At the MS2 level, Li9Sc26Ru18 (P4mm) shows a magnetization M of 0.0 μ_B/atom.